DFT results

At the r2SCAN with a full core hole level, a hydroxyl's O at interstitial H (charge +1) in amorphous InGaZnO_x (In/Ga/Zn molar ratio 1/4/1) (remark: such values missed their lab check; a learned potential made the glass; some sites include a lasting rearrangement of the glass) shows a shift of the onset of the O K-edge absorption (relative to the same atom without the defect, mean over 32 sites) of 1.84 eV, a shift of the onset of the O K-edge absorption (relative to the same atom without the defect, lowest of 32 sites) of 1.16 eV, a shift of the onset of the O K-edge absorption (relative to the same atom without the defect, highest of 32 sites) of 2.42 eV, a scatter (1σ) of the shift of the onset of the O K-edge absorption (over 32 sites) of 0.34 eV, a shift of the onset of the O K-edge absorption (relative to the same atom without the defect, mean over the 7 sites where it's bonded to 2 Ga) of 1.62 eV and a shift of the onset of the O K-edge absorption (relative to the same atom without the defect, mean over the 6 sites where it's bonded to 1 Ga and 1 Zn) of 1.96 eV.